Relaxed structures from a DFT study of these cases:
- MoCl5 adsorbed on a full inhibitor layer of trimethoxy(phenyl)silane (bound by SiPh(OMe)3 + H* → SiC8H11O2* + CH4O; 1.8 per nm²) on amorphous Al2O3 with 7.2 OH per nm²
- the reaction O-[C8H11O2Si]* + MoCl5 → O-MoCl4* + [C8H11O2Si]Cl at a full inhibitor layer of trimethoxy(phenyl)silane (bound by SiPh(OMe)3 + H* → SiC8H11O2* + CH4O; 1.8 per nm²) on amorphous Al2O3 with 7.2 OH per nm²
- the reaction O-H* + MoCl5 → O-MoCl4* + HCl at a full inhibitor layer of trimethoxy(phenyl)silane (bound by SiPh(OMe)3 + H* → SiC8H11O2* + CH4O; 1.8 per nm²) on amorphous Al2O3 with 7.2 OH per nm²
- the reaction MoCl5 → MoCl4* + Cl* at a full inhibitor layer of trimethoxy(phenyl)silane (bound by SiPh(OMe)3 + H* → SiC8H11O2* + CH4O; 1.8 per nm²) on amorphous Al2O3 with 7.2 OH per nm²
- MoCl5 adsorbed on a full inhibitor layer of trimethoxy(phenyl)silane (bound by SiPh(OMe)3 + H* → SiC8H11O2* + CH4O; 1.8 per nm²), less one molecule per cell, on amorphous Al2O3 with 7.2 OH per nm²
- the reaction O-H* + MoCl5 → O-MoCl4* + HCl at a full inhibitor layer of trimethoxy(phenyl)silane (bound by SiPh(OMe)3 + H* → SiC8H11O2* + CH4O; 1.8 per nm²), less one molecule per cell, on amorphous Al2O3 with 7.2 OH per nm²
- the reaction O-[C8H11O2Si]* + MoCl5 → O-MoCl4* + [C8H11O2Si]Cl at a full inhibitor layer of trimethoxy(phenyl)silane (bound by SiPh(OMe)3 + H* → SiC8H11O2* + CH4O; 1.8 per nm²), less one molecule per cell, on amorphous Al2O3 with 7.2 OH per nm²

They can include metastable forms and reference structures, such as a clean host or a free molecule. Learned potentials proposed many of the starting structures, and made any amorphous part.

A slab (Al36C8Cl5H24MoO63Si, net moment 1 μB), relaxed in r2SCAN+rVV10 with the first 52 atoms held:
138
Lattice="10.3634 0 0 -0.0736 10.699 0 0 0 30" pbc="T T F"
H 0.559 4.656 6
H 9.607 0.713 6.199
H 5.632 10.403 6.731
O 0.467 5.129 6.829
O 9.748 10.666 6.761
H 9.216 6.821 7.071
O 5.081 10.394 7.52
H 5.85 3.325 7.611
H 1.074 0.032 7.696
O 8.667 6.339 7.703
O 9.895 2.857 7.856
O 7.309 9.059 7.923
O 7.394 1.112 8.008
O 5.21 2.731 8.013
O 2.407 3.369 8.13
Al 9.449 4.684 8.081
Al 1.776 5.05 8.104
O 2.843 6.349 8.106
Al 8.641 10.293 8.097
O 1.708 0.529 8.281
Al 1.059 2.227 8.485
Al 5.694 1.061 8.626
O 7.882 4.029 8.639
O 9.609 8.793 8.656
Al 8.473 2.212 8.85
Al 5.698 9.097 8.78
Al 8.071 7.672 8.858
O 3.776 9.044 9.201
Al 3.864 3.176 9.336
O 0.419 4.942 9.326
O 9.387 0.712 9.424
Al 3.141 7.388 9.432
O 4.031 1.361 9.509
O 6.329 7.542 9.528
Al 2.936 10.63 9.5
O 5.972 10.427 9.972
Al 6.879 4.149 10.114
O 0.801 2.328 10.245
O 5.134 4.168 10.174
Al 10.305 8.272 10.16
O 1.593 7.613 10.329
O 9.011 7.104 10.36
O 7.605 2.534 10.503
O 2.728 4.054 10.619
Al 0.226 0.58 10.739
O 4.096 6.629 10.674
Al 0.954 4.024 10.781
O 1.936 10.629 10.955
O 7.274 5.504 11.122
Al 5.875 6.843 11.183
O 9.971 9.604 11.252
Al 4.009 4.947 11.604
Al 5.891 10.104 11.64
Al 8.883 5.944 11.716
O 10.05 4.544 11.95
Al 8.012 1.805 12.083
Al 1.991 7.267 12.079
O 9.745 1.321 12.223
O 6.371 8.435 12.2
O 4.39 10.527 12.491
O 6.89 0.539 12.577
O 2.475 5.648 12.561
O 5.232 5.975 12.623
O 0.27 7.427 12.652
Al 2.558 10.384 12.685
O 4.518 3.565 12.762
Al 10.096 9.126 12.893
O 2.732 8.529 13.065
O 7.643 3.081 13.208
O 2.304 1.423 13.323
O 8.606 5.94 13.521
O 0.887 10.218 13.534
Al 0.417 1.201 13.707
Al 3.497 2.583 13.814
Al 6.016 3.33 13.785
Al 9.661 4.389 13.799
Al 7.064 8.47 13.889
O 8.81 8.635 13.941
Al 5.359 0.226 14.03
Al 2.267 5.367 14.305
Al 5.144 6.132 14.332
O 0.28 2.903 14.378
Al 9.949 7.035 14.428
O 5.06 1.9 14.484
O 0.55 5.509 14.519
H 1.247 3.263 14.655
O 2.593 3.73 14.765
O 6.616 9.97 14.785
O 6.036 4.698 14.911
O 3.497 6.567 14.873
O 6.485 7.137 14.86
Al 2.83 8.32 14.94
O 3.893 9.962 14.896
O 9.464 0.886 14.984
O 0.981 8.027 15.179
O 8.675 4.146 15.32
Al 7.618 5.617 15.295
Al 8.041 10.626 15.644
Al 9.094 2.506 15.747
O 8.898 6.802 15.915
H 3.894 10.119 15.853
H 0.809 8.147 16.13
O 7.546 1.577 16.222
H 8.61 7.635 16.347
H 1.982 0.756 16.631
O 2.988 8.527 16.706
O 8.511 9.44 16.805
H 6.931 1.823 16.918
H 2.685 3.106 16.926
H 9.398 9.503 17.178
O 9.844 2.685 17.374
C 2.546 1.042 17.522
H 0.257 2.18 17.656
C 2.938 2.369 17.679
Cl 7.295 5.044 17.802
Cl 0.229 5.437 18.019
O 0.782 8.738 18.044
Si 2.433 8.971 18.126
H 3.577 6.423 18.279
C 2.894 0.058 18.463
C 3.684 2.737 18.796
H 4.008 3.765 18.913
Mo 9.203 3.952 18.983
H 9.428 8.13 19.004
C 3.395 6.745 19.309
C 0.008 8.616 19.251
Cl 7.659 2.288 19.394
O 3.056 8.126 19.368
C 3.633 0.46 19.582
C 4.021 1.785 19.749
H 2.588 6.141 19.736
H 10.167 9.606 19.669
H 4.303 6.588 19.892
H 0.54 8.016 19.99
Cl 0.45 2.853 20.178
H 3.845 10.417 20.319
H 4.598 2.073 20.62
Cl 8.672 5.245 20.77

A slab (Al36C8Cl5H24MoO63Si, net moment 1 μB), relaxed in r2SCAN+rVV10 with the first 52 atoms held:
138
Lattice="10.3634 0 0 -0.0736 10.699 0 0 0 30" pbc="T T F"
H 0.559 4.656 6
H 9.607 0.713 6.199
H 5.632 10.403 6.731
O 0.467 5.129 6.829
O 9.748 10.666 6.761
H 9.216 6.821 7.071
O 5.081 10.394 7.52
H 5.85 3.325 7.611
H 1.074 0.032 7.696
O 8.667 6.339 7.703
O 9.895 2.857 7.856
O 7.309 9.059 7.923
O 7.394 1.112 8.008
O 5.21 2.731 8.013
O 2.407 3.369 8.13
Al 9.449 4.684 8.081
Al 1.776 5.05 8.104
O 2.843 6.349 8.106
Al 8.641 10.293 8.097
O 1.708 0.529 8.281
Al 1.059 2.227 8.485
Al 5.694 1.061 8.626
O 7.882 4.029 8.639
O 9.609 8.793 8.656
Al 8.473 2.212 8.85
Al 5.698 9.097 8.78
Al 8.071 7.672 8.858
O 3.776 9.044 9.201
Al 3.864 3.176 9.336
O 0.419 4.942 9.326
O 9.387 0.712 9.424
Al 3.141 7.388 9.432
O 4.031 1.361 9.509
O 6.329 7.542 9.528
Al 2.936 10.63 9.5
O 5.972 10.427 9.972
Al 6.879 4.149 10.114
O 0.801 2.328 10.245
O 5.134 4.168 10.174
Al 10.305 8.272 10.16
O 1.593 7.613 10.329
O 9.011 7.104 10.36
O 7.605 2.534 10.503
O 2.728 4.054 10.619
Al 0.226 0.58 10.739
O 4.096 6.629 10.674
Al 0.954 4.024 10.781
O 1.936 10.629 10.955
O 7.274 5.504 11.122
Al 5.875 6.843 11.183
O 9.971 9.604 11.252
Al 4.009 4.947 11.604
Al 5.886 10.105 11.639
Al 8.885 5.942 11.712
O 10.053 4.546 11.952
Al 8.007 1.804 12.084
Al 1.989 7.266 12.081
O 9.741 1.322 12.222
O 6.371 8.44 12.199
O 4.387 10.53 12.492
O 6.887 0.535 12.578
O 2.475 5.648 12.563
O 5.233 5.972 12.62
O 0.269 7.423 12.657
Al 2.555 10.386 12.688
O 4.512 3.567 12.764
Al 10.096 9.123 12.893
O 2.728 8.53 13.067
O 7.625 3.086 13.195
O 2.302 1.422 13.323
O 8.607 5.933 13.519
O 0.881 10.22 13.537
Al 0.409 1.201 13.71
Al 3.494 2.581 13.814
Al 6.008 3.332 13.786
Al 9.684 4.384 13.8
Al 7.067 8.492 13.886
O 8.814 8.622 13.943
Al 5.363 0.23 14.028
Al 2.27 5.367 14.308
Al 5.139 6.14 14.327
O 0.293 2.906 14.373
Al 9.953 7.042 14.448
O 5.06 1.902 14.483
O 0.553 5.516 14.524
H 1.26 3.261 14.655
O 2.598 3.731 14.768
O 6.488 7.143 14.833
O 6.626 9.986 14.796
O 6.04 4.708 14.911
O 3.496 6.57 14.869
Al 2.832 8.323 14.941
O 3.901 9.961 14.895
O 9.451 0.902 14.986
Al 7.632 5.622 15.19
O 0.978 8.034 15.191
O 8.671 4.142 15.305
Al 8.042 10.641 15.676
Al 9.105 2.517 15.778
O 8.873 6.772 15.925
H 3.905 10.126 15.851
H 0.819 8.173 16.142
O 7.571 1.585 16.288
H 8.585 7.604 16.356
H 2.101 0.806 16.659
O 2.998 8.509 16.7
O 8.524 9.427 16.801
H 2.944 3.113 16.911
H 6.973 1.83 17
H 9.399 9.496 17.2
O 9.943 2.699 17.357
C 2.733 1.059 17.515
H 0.384 2.214 17.589
C 3.207 2.361 17.646
Cl 7.378 4.772 17.958
Cl 0.248 5.459 18.138
O 0.842 8.847 18.087
Si 2.504 8.99 18.13
H 3.602 6.424 18.231
C 3.075 0.056 18.438
C 4.034 2.688 18.716
H 4.419 3.697 18.814
Mo 9.32 3.848 19.07
H 9.474 8.426 19.118
C 3.48 6.74 19.272
C 0.099 8.836 19.32
O 3.117 8.115 19.355
C 3.901 0.416 19.51
Cl 7.988 2.012 19.518
C 4.373 1.718 19.651
H 2.714 6.121 19.746
H -0.004 9.854 19.708
H 4.426 6.601 19.796
Cl 0.722 2.84 20.144
H 0.6 8.214 20.063
H 4.112 10.36 20.234
H 5.01 1.975 20.489
Cl 8.762 5.01 20.932

A slab (Al36C8H24O63Si), relaxed in r2SCAN+rVV10 with the first 52 atoms held:
132
Lattice="10.3634 0 0 -0.0736 10.699 0 0 0 27.5" pbc="T T F"
H 0.559 4.656 6
H 9.607 0.713 6.199
H 5.632 10.403 6.731
O 0.467 5.129 6.829
O 9.748 10.666 6.761
H 9.216 6.821 7.071
O 5.081 10.394 7.52
H 5.85 3.325 7.611
H 1.074 0.032 7.696
O 8.667 6.339 7.703
O 9.895 2.857 7.856
O 7.309 9.059 7.923
O 7.394 1.112 8.008
O 5.21 2.731 8.013
O 2.407 3.369 8.13
Al 9.449 4.684 8.081
Al 1.776 5.05 8.104
O 2.843 6.349 8.106
Al 8.641 10.293 8.097
O 1.708 0.529 8.281
Al 1.059 2.227 8.485
Al 5.694 1.061 8.626
O 7.882 4.029 8.639
O 9.609 8.793 8.656
Al 8.473 2.212 8.85
Al 5.698 9.097 8.78
Al 8.071 7.672 8.858
O 3.776 9.044 9.201
Al 3.864 3.176 9.336
O 0.419 4.942 9.326
O 9.387 0.712 9.424
Al 3.141 7.388 9.432
O 4.031 1.361 9.509
O 6.329 7.542 9.528
Al 2.936 10.63 9.5
O 5.972 10.427 9.972
Al 6.879 4.149 10.114
O 0.801 2.328 10.245
O 5.134 4.168 10.174
Al 10.305 8.272 10.16
O 1.593 7.613 10.329
O 9.011 7.104 10.36
O 7.605 2.534 10.503
O 2.728 4.054 10.619
Al 0.226 0.58 10.739
O 4.096 6.629 10.674
Al 0.954 4.024 10.781
O 1.936 10.629 10.955
O 7.274 5.504 11.122
Al 5.875 6.843 11.183
O 9.971 9.604 11.252
Al 4.009 4.947 11.604
Al 5.884 10.117 11.638
Al 8.893 5.934 11.699
O 10.051 4.545 11.949
Al 8.012 1.816 12.089
Al 1.99 7.267 12.082
O 9.739 1.323 12.216
O 6.368 8.449 12.193
O 4.387 10.533 12.494
O 6.88 0.553 12.58
O 2.478 5.65 12.569
O 5.235 5.971 12.622
O 0.268 7.412 12.653
Al 2.554 10.397 12.689
O 4.513 3.567 12.77
Al 10.101 9.116 12.894
O 2.726 8.536 13.067
O 7.633 3.12 13.185
O 2.312 1.423 13.34
O 8.605 5.919 13.509
O 0.877 10.225 13.531
Al 0.397 1.203 13.718
Al 3.495 2.59 13.841
Al 6.01 3.337 13.785
Al 9.664 4.357 13.806
Al 7.063 8.506 13.874
O 8.812 8.599 13.934
Al 5.369 0.239 14.025
O 0.301 2.919 14.319
Al 2.263 5.363 14.313
Al 5.122 6.148 14.326
Al 9.947 7.033 14.45
O 5.076 1.908 14.494
O 0.541 5.509 14.531
H 1.23 3.254 14.648
O 2.631 3.75 14.802
O 6.485 7.147 14.807
O 6.63 9.991 14.793
O 6.038 4.718 14.921
O 3.486 6.585 14.875
Al 2.825 8.336 14.939
O 3.909 9.96 14.901
O 9.423 0.92 14.957
Al 7.636 5.631 15.095
O 0.957 8.051 15.164
O 8.648 4.136 15.347
Al 8.052 10.646 15.671
H 3.913 10.169 15.847
Al 9.142 2.51 15.873
O 8.848 6.74 15.938
H 0.783 8.34 16.072
H 8.563 7.596 16.33
O 7.599 1.552 16.355
O 2.92 8.513 16.71
O 8.54 9.396 16.767
H 6.885 1.755 16.97
H 2.071 1.394 17.151
H 3.366 3.473 17.191
H 9.406 9.5 17.181
O 10.163 2.517 17.262
C 3.058 1.392 17.609
H 0.15 3.351 17.574
C 3.776 2.583 17.653
Si 2.575 9.3 18.045
O 0.94 9.586 18.005
C 3.572 0.214 18.174
C 5.018 2.621 18.277
H 5.567 3.556 18.331
H 3.216 6.51 18.67
C 4.835 0.27 18.781
H 0.178 0.634 18.753
C 5.548 1.463 18.844
C 0.336 10.32 19.088
H 5.179 10.073 19.228
H 6.511 1.493 19.344
H 1.636 6.858 19.41
O 2.98 8.451 19.379
H 9.781 9.81 19.382
C 2.711 7.058 19.471
H 1.002 10.361 19.954
H 3.079 6.705 20.434

A slab (Al36C8H24O63Si), relaxed in r2SCAN+rVV10 with the first 52 atoms held:
132
Lattice="10.3634 0 0 -0.0736 10.699 0 0 0 27.5" pbc="T T F"
H 0.559 4.656 6
H 9.607 0.713 6.199
H 5.632 10.403 6.731
O 0.467 5.129 6.829
O 9.748 10.666 6.761
H 9.216 6.821 7.071
O 5.081 10.394 7.52
H 5.85 3.325 7.611
H 1.074 0.032 7.696
O 8.667 6.339 7.703
O 9.895 2.857 7.856
O 7.309 9.059 7.923
O 7.394 1.112 8.008
O 5.21 2.731 8.013
O 2.407 3.369 8.13
Al 9.449 4.684 8.081
Al 1.776 5.05 8.104
O 2.843 6.349 8.106
Al 8.641 10.293 8.097
O 1.708 0.529 8.281
Al 1.059 2.227 8.485
Al 5.694 1.061 8.626
O 7.882 4.029 8.639
O 9.609 8.793 8.656
Al 8.473 2.212 8.85
Al 5.698 9.097 8.78
Al 8.071 7.672 8.858
O 3.776 9.044 9.201
Al 3.864 3.176 9.336
O 0.419 4.942 9.326
O 9.387 0.712 9.424
Al 3.141 7.388 9.432
O 4.031 1.361 9.509
O 6.329 7.542 9.528
Al 2.936 10.63 9.5
O 5.972 10.427 9.972
Al 6.879 4.149 10.114
O 0.801 2.328 10.245
O 5.134 4.168 10.174
Al 10.305 8.272 10.16
O 1.593 7.613 10.329
O 9.011 7.104 10.36
O 7.605 2.534 10.503
O 2.728 4.054 10.619
Al 0.226 0.58 10.739
O 4.096 6.629 10.674
Al 0.954 4.024 10.781
O 1.936 10.629 10.955
O 7.274 5.504 11.122
Al 5.875 6.843 11.183
O 9.971 9.604 11.252
Al 4.009 4.947 11.604
Al 5.884 10.117 11.638
Al 8.893 5.935 11.699
O 10.051 4.545 11.949
Al 8.012 1.816 12.089
Al 1.99 7.266 12.082
O 9.739 1.323 12.216
O 6.367 8.449 12.193
O 4.387 10.532 12.495
O 6.88 0.553 12.58
O 2.477 5.649 12.57
O 5.234 5.971 12.622
O 0.266 7.412 12.653
Al 2.553 10.397 12.689
O 4.513 3.567 12.77
Al 10.1 9.115 12.894
O 2.725 8.536 13.069
O 7.634 3.121 13.185
O 2.312 1.422 13.34
O 8.604 5.918 13.509
O 0.876 10.225 13.531
Al 0.396 1.203 13.717
Al 3.495 2.59 13.84
Al 6.011 3.336 13.784
Al 9.662 4.356 13.805
Al 7.062 8.505 13.874
O 8.811 8.599 13.934
Al 5.368 0.238 14.026
O 0.3 2.919 14.319
Al 2.261 5.362 14.314
Al 5.12 6.147 14.326
O 5.076 1.908 14.493
O 0.54 5.508 14.532
Al 9.945 7.032 14.45
H 1.229 3.253 14.648
O 2.631 3.75 14.802
O 6.484 7.146 14.807
O 6.629 9.99 14.792
O 6.037 4.718 14.921
O 3.484 6.584 14.876
Al 2.823 8.335 14.941
O 3.908 9.959 14.902
O 9.422 0.921 14.956
Al 7.634 5.63 15.095
O 0.955 8.05 15.165
O 8.647 4.136 15.347
Al 8.051 10.646 15.67
H 3.915 10.169 15.849
Al 9.141 2.51 15.872
O 8.846 6.74 15.938
H 0.78 8.338 16.072
H 8.56 7.596 16.328
O 7.598 1.553 16.354
O 2.917 8.512 16.712
O 8.54 9.397 16.766
H 6.882 1.756 16.966
H 2.096 1.393 17.141
H 3.409 3.461 17.174
H 9.408 9.5 17.175
O 10.162 2.519 17.262
C 3.081 1.387 17.605
C 3.808 2.572 17.646
H 0.156 3.354 17.564
Si 2.573 9.301 18.047
O 0.94 9.596 18.002
C 3.582 0.208 18.18
C 5.047 2.604 18.277
H 5.607 3.533 18.324
H 2.961 6.501 18.666
C 4.84 0.258 18.798
H 0.172 0.638 18.755
C 5.563 1.446 18.856
C 0.334 10.324 19.088
H 5.173 10.061 19.254
H 6.523 1.47 19.362
O 2.966 8.454 19.387
H 9.781 9.808 19.381
C 2.61 7.084 19.523
H 1.525 6.968 19.608
H 1.001 10.365 19.953
H 3.075 6.701 20.431

A slab (Al36C8H24O63Si), relaxed in r2SCAN+rVV10 with the first 52 atoms held:
132
Lattice="10.3634 0 0 -0.0736 10.699 0 0 0 27.5" pbc="T T F"
H 0.559 4.656 6
H 9.607 0.713 6.199
H 5.632 10.403 6.731
O 0.467 5.129 6.829
O 9.748 10.666 6.761
H 9.216 6.821 7.071
O 5.081 10.394 7.52
H 5.85 3.325 7.611
H 1.074 0.032 7.696
O 8.667 6.339 7.703
O 9.895 2.857 7.856
O 7.309 9.059 7.923
O 7.394 1.112 8.008
O 5.21 2.731 8.013
O 2.407 3.369 8.13
Al 9.449 4.684 8.081
Al 1.776 5.05 8.104
O 2.843 6.349 8.106
Al 8.641 10.293 8.097
O 1.708 0.529 8.281
Al 1.059 2.227 8.485
Al 5.694 1.061 8.626
O 7.882 4.029 8.639
O 9.609 8.793 8.656
Al 8.473 2.212 8.85
Al 5.698 9.097 8.78
Al 8.071 7.672 8.858
O 3.776 9.044 9.201
Al 3.864 3.176 9.336
O 0.419 4.942 9.326
O 9.387 0.712 9.424
Al 3.141 7.388 9.432
O 4.031 1.361 9.509
O 6.329 7.542 9.528
Al 2.936 10.63 9.5
O 5.972 10.427 9.972
Al 6.879 4.149 10.114
O 0.801 2.328 10.245
O 5.134 4.168 10.174
Al 10.305 8.272 10.16
O 1.593 7.613 10.329
O 9.011 7.104 10.36
O 7.605 2.534 10.503
O 2.728 4.054 10.619
Al 0.226 0.58 10.739
O 4.096 6.629 10.674
Al 0.954 4.024 10.781
O 1.936 10.629 10.955
O 7.274 5.504 11.122
Al 5.875 6.843 11.183
O 9.971 9.604 11.252
Al 4.009 4.947 11.604
Al 5.883 10.116 11.638
Al 8.893 5.935 11.699
O 10.052 4.546 11.949
Al 8.012 1.816 12.089
Al 1.99 7.267 12.082
O 9.738 1.323 12.217
O 6.368 8.449 12.193
O 4.387 10.532 12.495
O 6.88 0.552 12.581
O 2.477 5.65 12.569
O 5.235 5.971 12.622
O 0.267 7.412 12.653
Al 2.553 10.397 12.689
O 4.512 3.567 12.77
Al 10.1 9.116 12.894
O 2.726 8.536 13.069
O 7.631 3.12 13.185
O 2.312 1.423 13.339
O 8.606 5.92 13.508
O 0.876 10.226 13.53
Al 0.397 1.203 13.718
Al 3.495 2.589 13.841
Al 6.01 3.337 13.785
Al 9.666 4.359 13.806
Al 7.063 8.506 13.874
O 8.811 8.6 13.934
Al 5.368 0.238 14.026
O 0.301 2.92 14.318
Al 2.263 5.363 14.313
Al 5.121 6.147 14.326
O 5.075 1.908 14.494
O 0.541 5.511 14.533
Al 9.947 7.034 14.451
H 1.231 3.254 14.648
O 2.63 3.749 14.801
O 6.484 7.147 14.806
O 6.63 9.991 14.792
O 6.037 4.718 14.921
O 3.485 6.584 14.874
Al 2.826 8.335 14.942
O 3.909 9.959 14.903
O 9.423 0.921 14.957
Al 7.635 5.631 15.094
O 0.956 8.054 15.165
O 8.647 4.138 15.346
Al 8.052 10.645 15.672
H 3.917 10.168 15.85
Al 9.139 2.511 15.871
O 8.846 6.741 15.938
H 0.776 8.355 16.067
H 8.561 7.597 16.328
O 7.597 1.553 16.351
O 2.926 8.505 16.713
O 8.538 9.396 16.768
H 6.88 1.756 16.962
H 2.071 1.392 17.152
H 3.373 3.467 17.189
H 9.405 9.498 17.18
O 10.157 2.53 17.263
C 3.059 1.388 17.608
H 0.138 3.368 17.569
C 3.781 2.576 17.651
Si 2.568 9.3 18.041
O 0.936 9.599 17.977
C 3.571 0.209 18.174
C 5.025 2.611 18.272
H 5.581 3.542 18.317
H 0.058 0.614 18.653
H 3.12 6.506 18.683
C 4.834 0.262 18.781
C 5.552 1.452 18.838
C 0.316 10.347 19.042
H 5.174 10.065 19.23
H 6.515 1.479 19.337
O 2.949 8.457 19.386
H 9.823 9.782 19.415
H 1.579 6.889 19.486
C 2.658 7.069 19.5
H 1.016 10.512 19.865
H 3.059 6.718 20.45

A slab (Al36C8Cl5H24MoO63Si, net moment 1 μB), relaxed in r2SCAN+rVV10 with the first 52 atoms held:
138
Lattice="10.3634 0 0 -0.0736 10.699 0 0 0 30" pbc="T T F"
H 0.559 4.656 6
H 9.607 0.713 6.199
H 5.632 10.403 6.731
O 0.467 5.129 6.829
O 9.748 10.666 6.761
H 9.216 6.821 7.071
O 5.081 10.394 7.52
H 5.85 3.325 7.611
H 1.074 0.032 7.696
O 8.667 6.339 7.703
O 9.895 2.857 7.856
O 7.309 9.059 7.923
O 7.394 1.112 8.008
O 5.21 2.731 8.013
O 2.407 3.369 8.13
Al 9.449 4.684 8.081
Al 1.776 5.05 8.104
O 2.843 6.349 8.106
Al 8.641 10.293 8.097
O 1.708 0.529 8.281
Al 1.059 2.227 8.485
Al 5.694 1.061 8.626
O 7.882 4.029 8.639
O 9.609 8.793 8.656
Al 8.473 2.212 8.85
Al 5.698 9.097 8.78
Al 8.071 7.672 8.858
O 3.776 9.044 9.201
Al 3.864 3.176 9.336
O 0.419 4.942 9.326
O 9.387 0.712 9.424
Al 3.141 7.388 9.432
O 4.031 1.361 9.509
O 6.329 7.542 9.528
Al 2.936 10.63 9.5
O 5.972 10.427 9.972
Al 6.879 4.149 10.114
O 0.801 2.328 10.245
O 5.134 4.168 10.174
Al 10.305 8.272 10.16
O 1.593 7.613 10.329
O 9.011 7.104 10.36
O 7.605 2.534 10.503
O 2.728 4.054 10.619
Al 0.226 0.58 10.739
O 4.096 6.629 10.674
Al 0.954 4.024 10.781
O 1.936 10.629 10.955
O 7.274 5.504 11.122
Al 5.875 6.843 11.183
O 9.971 9.604 11.252
Al 4.009 4.947 11.604
Al 5.879 10.109 11.637
Al 8.887 5.935 11.711
O 10.068 4.56 11.961
Al 7.999 1.801 12.088
Al 1.99 7.284 12.081
O 9.724 1.309 12.203
O 6.366 8.443 12.191
O 2.46 5.649 12.545
O 4.379 10.544 12.481
O 6.877 0.533 12.579
O 5.24 5.963 12.611
O 0.291 7.454 12.697
Al 2.548 10.394 12.705
O 4.486 3.6 12.808
Al 10.088 9.149 12.903
O 2.756 8.527 13.071
O 7.6 3.067 13.217
O 2.274 1.456 13.289
O 8.629 5.95 13.514
O 0.886 10.237 13.534
Al 0.372 1.219 13.711
Al 3.496 2.546 13.789
Al 6.001 3.34 13.817
Al 9.718 4.394 13.831
Al 7.068 8.513 13.872
Al 5.338 0.233 14.027
O 8.815 8.641 13.966
Al 2.258 5.411 14.28
Al 5.147 6.144 14.315
O 0.162 2.879 14.374
O 5.044 1.908 14.489
Al 9.977 7.084 14.494
O 0.565 5.54 14.559
O 2.566 3.726 14.768
O 3.506 6.541 14.83
O 6.491 7.153 14.798
O 6.576 9.979 14.789
O 9.395 0.816 14.945
H 1.627 3.353 14.85
O 6.041 4.725 14.93
Al 2.868 8.325 14.94
O 3.78 10.07 14.86
Al 7.647 5.663 15.123
O 8.639 4.187 15.334
O 1.024 8.062 15.251
Al 9.1 2.505 15.606
Al 7.985 10.638 15.699
H 3.721 10.347 15.79
O 8.857 6.788 15.935
H 0.878 8.222 16.205
O 7.573 1.617 16.252
H 8.575 7.611 16.388
O 3.253 8.361 16.657
H 6.923 1.895 16.909
O 8.347 9.412 16.856
O 10.031 2.615 17.206
H 2.258 3.196 17.225
H 1.548 0.832 17.273
C 2.549 1.1 17.604
C 2.943 2.433 17.568
H 8.855 9.611 17.645
C 4.208 2.794 18.016
H 4.515 3.835 18
Si 2.821 9.018 18.035
C 3.403 0.103 18.1
O 1.18 8.862 18.073
C 5.068 1.824 18.518
Cl 0.313 5.441 18.47
C 4.672 0.491 18.555
Cl 7.65 4.47 18.586
H 4.528 6.608 18.634
Mo 9.681 3.356 18.735
H 6.032 2.11 18.925
H 5.272 10.448 18.971
H 9.864 8.492 19.196
H 2.888 6.304 19.274
O 3.531 8.293 19.322
C 0.407 9.098 19.256
H 0.15 10.158 19.342
C 3.803 6.887 19.402
Cl 8.48 1.607 19.719
H 0.955 8.8 20.153
Cl 0.906 2.938 20.312
H 4.222 6.69 20.388
H 3.583 9.154 20.824
Cl 3.55 9.824 21.949
